Calculated properties

Crystal  Space group  Case  Method  Remark  Result
TiAl3  I4/mmm  Re migration by the vacancy mechanism, starting from Re on Al's site and a vacancy of Al, whose lowest pair has Re moved to Ti's site  r2SCAN meta-GGA  not checked against measurements; the host rearranges differently round the pair and the lone vacancy  solute–vacancy binding energy (positive = attractive) 0.85 eV
tetragonal Al2SbAs  P-4m2  Co in an interstitial position, atomically ordered alloy  HSE06 hybrid DFT  this charge state isn't settled  nearest-neighbour Co–Al distance, charge state +1 2.66 Å
V_O defect in the interface region of HfSiO4 on Si(001)  -  in a-HfSiO4 at a distance of 5.6 Å from interface 1, where the upper Si(001) surface meets HfSiO4, position coordinated to 1 Hf and 1 Si  r2SCAN meta-GGA  one site in one model; shallow levels aren't counted  single stable charge state over the full range of EF in the Si gap 0.00 e
Ag interstitial in a-Al2O3  -  q = +2, ensemble mean over amorphous models, lowest-energy site in each  r2SCAN meta-GGA  this method missed its lab check; a learned potential made the glass  shortest Ag–X distance (X = any atom) 2.12 Å
cubic SrTiO3 (Pm-3m) with Cl on 2.08% of the O sites (1.0×10²¹ cm⁻³)  -  periodic array of neutral dopants, at the undoped r2SCAN lattice, no spin-orbit coupling  HSE06 on r2SCAN geometries  not checked against measurements  calculated forbidden energy gap of the dopant-free host 3.306 eV
adsorbed HI on Mo(110) with preadsorbed CO at 12.5 per nm²  -  simulation cell of 1.12 nm² in the surface plane  optB88-vdW//rev-vdW-DF2  the same calculation in rev-vdW-DF2 missed its lab check on clean surfaces  surface binding energy of the adsorbate, Eb (negative if bound) -0.21 eV
ZrO2(001) (monoclinic, hydroxylated, bridging OH at 7.5 nm⁻²)  -  N atom (in C12H29N3Ta; bonded to 2 C and Ta) of the adsorbed product of the step O-H* + Ta(NtBu)(NEt2)3 → O-Ta(NtBu)(NEt2)2* + HNEt2, coverage = 0.93/nm2  r2SCAN+rVV10  the product may have lower forms  smallest bonded N–C distance 1.46 Å; maximum bond distance r_max(N–C) 1.47 Å; bond distance R(N–Ta) 2.02 Å; height h above the top non-H atom of the adsorbate-free slab 2.6 Å
isolated H adatom on clean, distorted cubic TaN(100)  -  -  r2SCAN+rVV10  not checked against measurements; the slab's magnetism may be an artefact; a soft, vacancy-free slab, unlike the real crystal  Ead, free-atom reference (negative for exothermic adsorption) -2.908 eV